crystal  case  theory  remark  result
hydroxylated α-cristobalite SiO2(101) (single silanols, 4.9 OH/nm²)  reaction Zn-O-H* + Sn(NMe2)4 → Zn-O-Sn(NMe2)3* + HNMe2 (next cycle's ligand exchange; following O-H* + ZnMe2 → O-ZnMe* + CH4 and then O-ZnMe* + H2O → O-Zn(OH)* + CH4; the grafted Zn is bonded to one O and one OH of the surface), simulation cell of area 1.63 nm²  r2SCAN+rVV10  this method missed its lab check on barriers; the barrier may be largely the molecule's release from another site  activation energy from the adsorbed state 0.38 eV; saddle-point energy relative to the reactant asymptote -1.53 eV; activation barrier for the reverse reaction, starting from the adsorbed products 0.48 eV; largest energy rise from any state to any later state along the reaction coordinate, including product desorption 0.86 eV
H-terminated Si(100)-(2×1) (one H per dimer atom)  etch step (*Si)2(*SiH)SiF + HF(g) + H2O(g) → (*Si)(*SiH)SiF2 + *SiH + H2O(g) (HF breaking the Si-Si back bond, with H2O as the proton's relay; doped with As; As in place of a subsurface Si, two bonds from the site), in-plane cell area of 1.18 nm²  r2SCAN+rVV10  this method missed its lab check on barriers; a lower path may exist; a state is metallic, and so sensitive to the k-mesh; for very heavy doping, and the dopant's effect is uncertain by about 0.1 eV  activation energy from the adsorbed state 1.28 eV; saddle-point energy relative to the separated-reactant asymptote 0.33 eV; Ea,rev (from adsorbed products) 1.52 eV
Ge(100)-(2×1), with one H on each dimer atom  etch step (*Ge)2(*GeH)Ge• + CH2F2(g) → (*Ge)2(*GeH)GeF + CH2F(g) (the dangling bond taking F from CH2F2), 1.28 nm² cell  HSE06-D3(BJ)//r2SCAN+rVV10  this method missed its lab check on barriers; semilocal DFT tends to lower or remove radicals' barriers  activation energy from the adsorbed state 1.48 eV; saddle-point energy relative to the separated-reactant asymptote 1.28 eV; Ea,rev (from adsorbed products) 1.05 eV; overall activation barrier including desorption (largest uphill energy difference from any state to a later one) 1.48 eV